## tetragonal SrTiO3 in I4/mcm, Mo on Ti's site, charge -1, spin 3/2, about C4h symmetry, nucleus: Mo with 6 O at 2.02 Å, part of the defect and with the most spin
r²SCAN on HSE06 geometries results
remark: some of the distortion may be the host's own
Voronoi spin population of the atom: 1.654 electrons

## Ge(100)-(2×1), with one H on each dimer atom, F atom (in F2N; bonded to N; one of 2 alike) of reacted NF3 (split into F2N (on Ge) and F (on Ge)), coverage 0.78 per nm²
r²SCAN ΔSCF on r²SCAN+rVV10 geometries results
remark: not checked against measurements; other products may be lower; less sure, as electrons probably drifted into a level that the hole pulls down
F 1s XPS chemical shift referenced to the F atom bonded to N in the free NF$_3$ molecule: -4.45 eV
final-state contribution to the F 1s core-level shift relative to F bonded to N in gas-phase NF$_3$: -2.62 eV

## α-cristobalite SiO2(101) with 4.9 single silanols per nm², reaction O-SiH(NMe2)2* + H2O → O-Si(NMe2)2(OH)* + H2 (co-reactant's ligand exchange; following O-H* + SiH(NMe2)3 → O-SiH(NMe2)2* + HNMe2; the grafted Si is bonded to one O of the surface), 1.63 nm² cell
r²SCAN+rVV10 results
ΔZPE‡ relative to the adsorbed pre-reaction complex: -0.12 eV
zero-point energy correction to the transition-state energy relative to the separated reactants: -0.01 eV
zero-point energy correction to the adsorption energy before reaction: 0.11 eV
zero-point contribution to the reaction energy, with reactants and products each at infinite separation: -0.14 eV

## cubic silicon in Fd-3m, Si-site Se at a perfect (undissociated) screw dislocation, Burgers vector 1/2⟨110⟩, line along ⟨110⟩, core structure: glide set, reconstructed with a double period, one defect per 15.4 Å of line
HSE06 on r²SCAN geometries results
remark: the same calculation in r2SCAN missed its lab check; the clean core has a lower form, which was corrected for
binding energy to the dislocation in charge state +1 (positive = attractive): 1.04 eV
binding energy to the dislocation in charge state 0 (positive = attractive): 1.35 eV

## regular near-interface Si-N bond for nitrided SiO$_2$ on polar-face 4H-SiC, 1.6 Å into the amorphous SiO2 from interface 1, the Si face, (0001), of 4H-SiC against nitrided SiO2, total charge 0, reaction: Si-N + H2 → Si-H + H-N
DFT-r2SCAN results
remark: one path at one site in one model; may include a change elsewhere in the stack; not checked against measurements
forward energy barrier: 2.23 eV
reverse barrier: 1.34 eV
energy change of the reaction (products minus reactants): 0.89 eV

## freestanding (010)-oriented HfO$_2$ thin film 6 cation layers thick, cut from the ferroelectric orthorhombic Pca2_1 phase, top and bottom surfaces each with 1 NH replacing oxygen per 26 Å² cell, polar direction c
r²SCAN+rVV10 results
remark: not checked against measurements; the bare film is only metastable; sensitive to the arrangement of H
IE shift vs. bare film (from bulk E$_v$, avg. of both faces): -0.84 eV

## BaTiO$_3$ perovskite, 2 Ba replaced by K and 2 Ti replaced by Ta, 8 formula units, Cm (No. 8), single SQS cell at zero stress, a ≤ b ≤ c in the pseudocubic setting
PBEsol on r²SCAN+rVV10 geometries results
remark: not checked against measurements
average Born effective charge of O along the a axis: -3.05 e
⟨Z*$_{bb}$⟩ of O: -3.05 e
average dynamical effective charge of oxygen in the c direction: -2.91 e

## a-InGaZnO (In:Ga:Zn = 2:1:2), O atom (bonded to 1 In, 1 Ga and 2 Zn at 1.94 to 2.15 Å), non-defective cell, melt-quench realization 7
DFT-r2SCAN results
remark: such values missed their lab check; a learned potential made the glass
nuclear quadrupole coupling constant C_Q of ¹⁷O: 3.25 MHz
EFG asymmetry parameter η: 0.46

## reaction Ru(acac)3* → Ru(CH$_3$C(O)CHC(CH$_2$)O)(acac)2* + H* on Ru(0001) precovered with 5.7 NH per nm², 1.59 nm² cell, acac: acetylacetonate
harmonic transition-state theory on rev-vdW-DF2 results
remark: this method missed its lab check on clean surfaces' barriers; may be too fast, as any rise to the separated fragments isn't counted
log10 of the forward rate constant in s⁻¹ at 200 °C: 11.7
log10 of the forward rate constant in s⁻¹ at 300 °C: 11.8
log10 of the forward rate constant in s⁻¹ at 400 °C: 11.9

## the reaction SiCl4* → SiCl3* + Cl* on Si-terminated C54-TiSi2(111) precovered with 1.7 C6H6 per nm², 1.82 nm² cell
r²SCAN+rVV10//rev-vdW-DF2 results
remark: the same calculation in rev-vdW-DF2 missed its lab check on clean surfaces' barriers
intrinsic activation energy of the surface step, from the adsorbed reactant: 0.65 eV
apparent activation energy relative to the gas-phase reactant: 0.17 eV

## Si dangling bond with three Si back-bonds in the near-interface region of Si(001) covered by HfO$_2$, 0.7 Å into the Si from interface 2, the lower (001) face of Si against HfO2, total charge -1, reaction: Si-H + H in a bond of the channel → bare Si + H2
HISS results
remark: one path at one site in one model; the atom ends bonded to another, not bare; only one step of a longer route, starting from an intermediate; the products have a lower arrangement; the same calculation in HSE06 missed its lab check
reverse barrier: 0.87 eV
energy change of the reaction (products minus reactants): 0.25 eV

## HfO2/SiO2 on Si0.75Ge0.25(001) strained to Si, Si atom (bonded to 1 H at 1.47 Å, 2 Si at 2.34 to 2.35 Å and 1 Ge at 2.39 Å; bonded to the added H; 1.5 Å into the Si0.75Ge0.25 from the Si0.75Ge0.25/SiO2 interface at the channel's upper face) at a Si vacancy with added 4 H (charge 0; 3.0 Å into the Si0.75Ge0.25 from the Si0.75Ge0.25/SiO2 interface at the channel's upper face) in a stack
HSE06 ΔSCF results
remark: atoms' shifts narrowly missed their lab check; one small model of the interface; the alloy is an ordered stand-in; the frozen core made Si's shifts 12% too large in test molecules
Si 2p binding energy shift with respect to the same atom without the defect: -0.08 eV

## rhombohedral LAO, Ge$_{i}$ migration, path: the lowest for long-range travel, charge 0
DFT-PBEsol results
remark: rough, as the host's stress is far from linear; depends on the cell's size; a rival form or path lies close; not checked against measurements
migration volume ΔV$_m$ = ∂E$_m$/∂P: 13.1 Å3
∂E$_m$/∂ε$_{biax}$ in the (001) plane, tensile strain positive: -291 meV/%
lowest (signed) strain coefficient of the migration energy among orientations, under uniaxial tension along [100]: -163 meV/%
(∂E$_m$/∂ε)_max over orientations, uniaxial stress along [100], tension positive: 73 meV/%

## Ir(cod)Cp adsorbed on Ir(211), cod: 1,5-cyclooctadiene
optB88-vdW//rev-vdW-DF2 results
remark: the same calculation in rev-vdW-DF2 missed its lab check; an adsorbate's ring lies on the surface, and has nearly left its metal
formation energy (against Ir(cod)Cp(g)): -3.96 eV
formation energy, ΔE$_{form}$, using solid Ir, CH$_4$ gas and H$_2$ gas as references: 10.36 eV

## monoclinic zirconium dioxide, Ge$_{Zr}$–Ge$_{Zr}$ complex, charge -1, spin 1/2, about C1 symmetry, nucleus: O with 1 Ge at 1.83 Å and 2 Zr at 2.11 to 2.18 Å, 1.83 Å from the atom with the most spin
PBEsol on HSE06 geometries results
remark: this charge is never the stable one
¹⁷O isotropic hyperfine coupling constant: -47.2 MHz
anisotropic ¹⁷O hyperfine coupling constant b (A∥ = a + 2b): -10.5 MHz
¹⁷O NQCC: -4.55 MHz
Voronoi spin population of the atom: 0.067 electrons

## pristine rutile SnO$_2$(110), C atom (in C2H3O2; bonded to 2 O and C) of reacted acetic acid (split into C2H3O2 (on Sn) and H (on O)), coverage 0.78 × 10¹⁴ cm⁻²
r²SCAN+rVV10 results
remark: other products may be lower
distance from C to its nearest bonded O neighbour: 1.27 Å
C-O bond length (max): 1.28 Å
interatomic distance between bonded C atoms: 1.49 Å
vertical offset Δz from the highest non-H atom of the pre-adsorption surface: 1.2 Å

## a-In-Zn-O (cation ratio In:Zn = 5:1), O atom (bonded to 3 In and 1 Zn; 3.23 Å from the defect) at interstitial H (charge -1; as a hydroxyl; nearest metals Zn at 2.3 Å, Zn at 2.6 Å, In at 2.7 Å, In at 2.7 Å and In at 3.0 Å)
DFT-r2SCAN results
remark: such values missed their lab check; a learned potential made the glass; it may ionize in a larger cell; metals trap two of the electrons, and in HSE06 such forms are almost never as stable as charge +1; includes a lasting rearrangement of the glass
nuclear quadrupole coupling constant C_Q of ¹⁷O: 1.93 MHz
EFG asymmetry parameter η: 0.77

## interstitial-type O defect near the boundary of non-crystalline HfO$_2$ on non-crystalline InGaZn$_4$O$_7$, 0.5 Å into the amorphous InGaZn4O7 from interface 1, bonded to 1 Ga + 1 In + 2 Zn at charge 0, bonded to 1 Ga + 1 In + 2 Zn at charge -2
DFT-r2SCAN results
remark: one site in one model; shallow levels aren't counted; includes a wider rearrangement of the stack; the defect moves or rebonds away from this site
stable charge state q at E$_F$ = E$_V$ (amorphous InGaZn$_4$O$_7$): 0.00 e
equilibrium defect charge in the n-type limit, E$_F$ = E$_C$ of amorphous InGaZn$_4$O$_7$: -2 e

## TaSi$_2$(10-12) surface reaction SiI$_2$* → SiI* + I* (Si-terminated slab, 15.7 at./nm² of preadsorbed Si), in-plane cell area 1.53 nm²
harmonic transition-state theory on rev-vdW-DF2 results
remark: this method missed its lab check on clean surfaces' barriers; the barrier may be too high, as the path starts above the reactants' lowest state; counts from the reactant's rearranged layer; the top may be too high, as its layer is in a higher form than the reactant's; the layer is metastable
log10 of the reactive sticking probability at 300 °C: 0.0

## a-In-Zn-O (cation ratio In:Zn = 1:3), Zn atom (with a share of the trapped electrons; neighbours O at 2.01, 2.02 and 2.05 Å; nearest metal In at 2.70 Å; 1.18 Å from the defect) at an O vacancy (charge 0; the missing O was bonded to 2 In and 1 Zn; nearest metals Zn at 1.2 Å, In at 1.9 Å, In at 2.1 Å, Zn at 3.2 Å and Zn at 3.4 Å)
HSE06 ΔSCF on r²SCAN geometries results
remark: not checked against measurements; a learned potential made the glass
Zn 2p XPS binding energy shift vs. the mean over Zn atoms in the defect-free film: 0.54 eV

## pristine Cu(100) slab, band of the symmetric C-H stretch of CH3 bonded to Si (3 modes per cell) at the reacting site after the step SiMe3(NMe2) → SiMe3* + NMe2*, in-plane cell area of 1.0 nm²
r²SCAN+rVV10 results
remark: the product may have lower forms
average length of the stretching bonds: 1.098 Å
bond-projected interatomic force constant in Cartesian coordinates: 29.2 eV/Å²

## 2nd TS for Ge-Si cleavage with OH⁻(aq) as the etching species and the Ge(SiH$_3$)(OH)$_2$-SiH$_3$ cluster standing in for SiGe, 2 further explicit waters, etchant at 1 mol/L, associative path; at this point: Ge-Si breaks
ωB97M-V/SMD//B3LYP-D4 results
Wiberg bond index of the Ge–Si bond to the leaving group: 0.14
q$_{IAO}$(central Ge): 1.28 e
partial charge on the leaving silicon from intrinsic atomic orbital analysis: -0.29 e

## pristine (0001) facet of Re, ordered monolayer of the carboxylic acid C11H5F17O2 (R-COOH → RCOO* + ½ H2, R = 1H,1H,2H,2H-perfluorodecyl), 2.54 molecules per square nanometre, with 1 in the computational cell
rev-vdW-DF2 results
remark: this kind of calculation missed its lab check; such changes were mostly too negative
WF shift vs. uncoated substrate: 0.10 eV

## N-doped Pca2₁ ZrO$_2$ with N substituting on 3.12% of the anion sublattice and compensating O vacancies on 1.56% of O sites, (111) orientation, 0% equibiaxial strain, Zr$_{32}$O$_{61}$N$_2$ simulation cell, homogeneous P reversal via Pbcm, O traversing the metal-ion planes
r²SCAN+rVV10 results
volume per cation at the transition state: 33.51 Å3
calculated band gap E$_g$ (at the transition state): 3.11 eV

## Co diffusion within the Σ5 symmetric tilt grain boundary with (310) boundary plane and [001] tilt axis in fcc Rh
DFT-PBEsol results
remark: the same calculation in r2SCAN missed its lab check
energy of the segregated solute minus that at its most stable site in bulk Rh: -0.19 eV

## gas-phase ligand exchange MoO$_2$I$_2$ + (CH$_3$)$_3$CNH$_2$ → MoO$_2$((CH$_3$)$_3$CNH)I + HI
ωB97X-D3(BJ) results
entropy of the singlet transition state relative to the separated reactants at 298 K and 1 bar: -177.8 J/(mol K)
zero-point energy of the singlet transition state relative to the separated reactants: -11.8 kJ/mol

## a-In-Ga-O (cation ratio In:Ga = 1:2), In atom (bonded to 6 O at 2.11 to 2.37 Å), non-defective cell, melt-quench realization 7
HSE06 on r²SCAN geometries results
remark: such values missed their lab check, which had only other elements; a learned potential made the glass
C_Q (e²qQ/h) of ¹¹⁵In: 263 MHz

## freestanding (101)-oriented Hf$_{0.5}$Zr$_{0.5}$O$_2$ thin film 8 cation layers thick, cut from the ferroelectric orthorhombic Pca2_1 phase, polar axis: c, ordering: alternate Hf/Zr planes, surface substitution: O → 2 Cl, count on each face: 1 per 37 Å² cell
r²SCAN on r²SCAN+rVV10 geometries results
remark: not checked against measurements; includes the effect of the field from its faces' net charge; it may have no barrier to the lower form; only metastable
surface excess energy per unit area, averaged over the top and bottom surfaces and referenced to the crystal and free HCl and H$_2$O at 0 K: 0.795 J/m²
energy with respect to the bulk monoclinic (P21/c) phase and isolated HCl and H$_2$O molecules at 0 K: 283.0 meV per cation

## a-Ga-Zn-O (cation ratio Ga:Zn = 2:1), Ga atom (bonded to 5 O; to 4 O without the defect; 3.95 Å from the defect) at an O vacancy (charge +2; the missing O was bonded to 2 Ga and 1 Zn; nearest metals Zn at 2.2 Å, Ga at 2.9 Å, Ga at 3.4 Å, Ga at 3.4 Å and Zn at 3.4 Å)
LAK on r²SCAN geometries results
remark: such values missed their lab check; a learned potential made the glass; includes a lasting rearrangement of the glass
⁷¹Ga QCC (C_Q): -16.4 MHz

## a-InGaZnO (In:Ga:Zn = 5:1:6), O atom (bonded to 2 In and 2 Zn at 1.94 to 2.15 Å), non-defective cell, melt-quench realization 6
DFT-r2SCAN results
remark: such values missed their lab check; a learned potential made the glass
nuclear quadrupole coupling constant C_Q of ¹⁷O: -3.27 MHz
EFG asymmetry parameter η: 0.38

## a-InGaZnO (In:Ga:Zn = 1:3:2), O atom (bonded to 1 In, 1 Ga and 1 Zn; to 1 In, 1 Ga and 2 Zn without the defect; 2.94 Å from the defect) at an O vacancy holding one H (charge -1; as H on metal; the missing O was bonded to 2 Ga and 1 Zn; nearest metals Ga at 1.6 Å, Zn at 1.7 Å, Ga at 1.9 Å, Ga at 2.9 Å and Zn at 3.4 Å)
LAK on r²SCAN geometries results
remark: such values missed their lab check; a learned potential made the glass; it may ionize in a larger cell; metals trap two of the electrons, and in HSE06 such forms are almost never as stable as charge +1
nuclear quadrupole coupling constant C_Q of ¹⁷O: 5.35 MHz

## hydrogen interstitial (H_i) in a-In-Hf-Zn-O with In:Hf:Zn = 3:1:2, mean value over samples
HSE06 (relaxed in HSE06) + transition-state theory with r²SCAN prefactors results
remark: a learned potential made the glass; the activation energy is too high, to judge by measurements on In-Ga-Zn oxides
log10 of the defect diffusion coefficient in cm²/s at 100 °C, with the Fermi level at the CBM and trapping at charge -1: -18.6
log10 of the defect diffusion coefficient in cm²/s at 200 °C, with the Fermi level at the CBM and trapping at charge -1: -15.0
log10 of the defect diffusion coefficient in cm²/s at 300 °C, with the Fermi level at the CBM and trapping at charge -1: -12.7
log10 of the defect diffusion coefficient in cm²/s at 400 °C, with the Fermi level at the CBM and trapping at charge -1: -11.0